Calculated properties

WC run on Y2Ag in P-62m (remark: doubtful: it includes the strain energy of another functional's geometry) finished: enthalpy of formation = -0.2 eV atom⁻¹
DFT (LDA) run on InGa3Al4Sb4As4 in P1, no. 1 (remark: doubtful: it includes the strain energy of another functional's geometry) finished: enthalpy of formation = -0.2 eV atom⁻¹
MVS run on InGaAlN3 in Cc, Si substituting for N (next to 1 Al, 2 Ga and 1 In), 4.17% Si finished: total magnetic moment per cell = 0.997 μ_B, maximum local spin moment = 0.225 μ_B
DFT-PBEsol run on PrCoGe3 in I4mm, no. 107, (100) slab, 6.4 Å film finished: maximum local spin moment = 2.105 μ_B
PET-OMat-S (machine-learned potential) run on Pd7SnP2 in Fmmm, no. 69 (remark: without LO-TO splitting) finished: highest phonon wavenumber at q = 0 (without LO–TO splitting) = 302 cm⁻¹
hybrid DFT (HSE06) run on Hf2VN3 in P-3m1, no. 164, W replacing vanadium (W(V)), 1 in 4 (remark: doubtful) finished: DOS within ~0.4 eV of E_F = 0.316 states/eV per atom
DFT (r2SCAN) run on SrGeF in R-3m, no. 166, (11-20) slab, 4.1 Å film finished: E_vac − E_CBM = 2.6 eV
hybrid DFT (HSE06) run on Mo2RhCo in Pmmm finished: DOS within ~0.4 eV of E_F = 0.485 states/eV per atom, Hill shear modulus = 145.3 GPa, Young's modulus (Voigt–Reuss–Hill average) = 374.5 GPa, Poisson's ratio from the Hill-averaged bulk and shear moduli = 0.288, polycrystalline P-wave velocity = 6.683 km s⁻¹, polycrystalline transverse sound velocity = 3.643 km s⁻¹
SCAN+rVV10 run on SrMg2PtSi in I4mm, (100) surface, 6.6 Å film finished: DOS within ~0.2 eV of E_F = 0.596 states/eV per atom
DFT-PBEsol run on Cu5Al in P3m1, no. 156 finished: DOS within ~0.4 eV of E_F = 0.309 states/eV per atom
HSE12s run on lisiguangite (CuPtBiS3), Se replacing S (Se(S)) (next to 1 Cu and 2 Pt), 1 in 24 (remark: doubtful: the cell isn't fully relaxed) finished: calculated maximum bandgap in the neighbourhood of the Fermi energy = 1.628 eV, calculated occupied-unoccupied gap = 1.628 eV
hybrid DFT (HSE06) run on SrCuO2 in Cmcm, Lu substituting for Sr, 1 in 8 (remark: doubtful: the cells may differ in a second way, such as a distortion that only some of them made, so their differences needn't come from the stated change) finished: DOS within ~0.4 eV of E_F = 0.112 states/eV per atom
DFT-PBEsol run on In3AlSb4 in P3m1, (11-20) surface, 6.8 Å film finished: calculated E_g^dir = 0.581 eV
PET-MAD-S 1.6 (machine-learned potential) run on Ti3GaO in Cmcm, no. 63, Nb replacing Ti (Nb(Ti)) (site 2 of 2), 1 in 18 finished: substitutional energy = 0.8 eV
DFT (r2SCAN) run on HfZr5Sn2Ge in Amm2, no. 38 finished: DOS within ~0.4 eV of E_F = 0.508 states/eV per atom, energy relative to the composition-weighted average of Hf6Sn2Ge and Zr6Sn2Ge in their P-62m forms = -14.20 meV/atom
DFT (r2SCAN) run on LuMoO4 in C2/c, no. 15 finished: DOS within ~0.4 eV of E_F = 0.176 states/eV per atom, spin polarisation of the electronic states near the Fermi level = 97.93 %, maximum local spin moment = 0.469 μ_B
DFT (r2SCAN) run on MgSbSe2I in C2/m, (010) surface, 8.1 Å film finished: E_vac − E_CBM = 4.0 eV
DFT (r2SCAN) run on Rb2PdH6 in Fm-3m, no. 225, neutral native H interstitial (H(i)), 36-atom cell finished: max. displacement of host atoms = 1.567 Å
DFT (r2SCAN) run on Sc3Rh2Ag in P4/mmm, no. 123, (110) slab, 6.8 Å film finished: DOS within ~0.2 eV of E_F = 0.647 states/eV per atom
DFT (r2SCAN) run on SrCu4Sn2 in I4/mcm, no. 140 finished: DOS within ~0.4 eV of E_F = 0.274 states/eV per atom
DFT (r2SCAN) run on MnFe6Ga6 in Immm, no. 71 finished: unit cell dimension a = 4.951 Å, b-axis length = 8.417 Å, unit cell dimension c = 8.554 Å
DFT (r2SCAN) run on Sc5AlN6 in Pmmm, no. 47, neutral Sc vacancy defect (Vac(Sc)) (site 1 of 3), 48-atom cell finished: mean radial displacement of the defect's first coordination shell (positive outward) = 0.128 Å, max. displacement of host atoms = 0.134 Å
r²SCAN+SOC run on Zr6TiC7 in R-3m, neutral N interstitial, 42-atom cell, from the pure elements (remark: doubtful: it includes the strain energy of another functional's geometry) finished: ΔE_f = 1.8 eV
LAK run on ZnTe in F-43m, no. 216, (110) slab, 4.3 Å film (remark: doubtful: it includes the strain energy of another functional's geometry) finished: E_surf = 0.2 J m⁻²; vs observed: surface energy = 0.56 J/m² ((110) face, fracture energy, fracture experiments)